First-principles data

Q: What does DFT (PBEsol) give for K2Ti4O9 (C2/m) (-1.2% axial strain in the [010] direction)?
A: The energy relative to the unstrained cell is 1.063 meV/atom and the uniaxial stress, positive in tension is -2.141 GPa.

Q: What does GW (G0W0 from r2SCAN) give for Li2ZrF6 (P-31m)?
A: The calculated smallest direct gap is 11.19 eV.

Q: What does DFT (PBEsol) give for Sc3Au2Ga (P4/mmm)?
A: The calculated band gap is 0.00 eV.

Q: What does PET-OMAD-S (machine-learned potential) give for AuSb3O6 (P2/m) (under an applied pressure of 10 GPa)?
A: The volume is 13.3 Å³/atom.

Task: estimate the rev-vdW-DF2 result for Pt2S2SeTe (P21/m) (at 2 GPa).
Answer: density of states within about 0.4 eV of the Fermi level 0.297 states/eV per atom

Q: What does DFT (r2SCAN) give for CdMnTe2 (Cm) (-1% equibiaxial strain in (001))?
A: The net magnetic moment is 0.00 μB/atom.

Task: estimate the r2SCAN+D3(BJ) result for ZrMo3S8 (Imm2) (+2% biaxial strain in the (010) plane, other dimensions held).
Answer: energy relative to the unstrained cell 11.32 meV/atom and mean in-plane stress, positive in tension 4.793 GPa

Q: What does RPA@r2SCAN give for Ti3Mo2 (R-3m)?
A: The formation energy is -0.07 eV/atom.